rev-vdW-DF2 gives the band of the symmetric C-H stretch of CH3 bonded to Si (3 modes per cell) at the reacting site after the step Si-H* + SiMe3Cl → Si-SiMe3* + HCl on Si(100)-(2×1) with the dangling bond of each dimer atom saturated by H (cell area 1.2 nm²) (remark: the product may have lower forms) an intensity-weighted harmonic frequency ΣI_iω_i/ΣI_i of 2927 1/cm.

r2SCAN+rVV10 predicts that a gain peak (mostly the O-H stretch of hydrogen-bonded OH bonded to Si; the lower in wavenumber of 2 such) in the infrared difference spectrum (after less before, reacting groups only, field normal to the surface, 20 cm-1 line width) of the step Hf-O-H* + SiCl4 → Hf-O-SiCl3* + HCl (earlier: HfCl4 binds at O-H and loses Cl as HCl, then H2O replaces the grafted group's Cl with OH, releasing HCl (three times)) on α-cristobalite SiO2(101) with 4.9 single silanols per nm² (1.6 nm² cell) (remark: such values missed their lab check in r2SCAN+rVV10; the product may have lower forms) has a harmonic vibrational frequency of 3441 1/cm.

r2SCAN+rVV10 predicts that the band of the N-H stretch of hydrogen-bonded NH2 bonded to Hf and Si (one mode per cell) at the reacting site after the step N-HfCl3* + NH3 → N-HfCl2(NH2)* + HCl (earlier: HfCl4 binds at N-H and loses Cl as HCl) on β-Si₃N₄(0001) with NH₂ and NH coverages of 6.0 and 6.0 nm⁻² (cell area 1.5 nm²) (remark: such values missed their lab check in r2SCAN+rVV10; the product may have lower forms) has a harmonic vibrational frequency of 3194 1/cm and a harmonic frequency ω of the deuterated analog (D for H) of 2321 1/cm.

DFT (r2SCAN) gives N on O's site next to interstitial H in monoclinic HfO2 in P21/c (charge +2, at a 3-fold site of O, C1 symmetry, local vibrational mode: the 3rd highest of 3, mainly a stretch of O-N) (remark: its lab check passed, but had no case like this) a harmonic frequency of 874 1/cm, an ω_harm (defect H → D) of 867 1/cm, a harmonic LVM frequency (defect nitrogen as ¹⁵N instead of ¹⁴N) of 860 1/cm and a harmonic vibrational frequency with ¹⁸O substituted for ¹⁶O at an O site 1.49 Å from the defect N atom of 857 1/cm.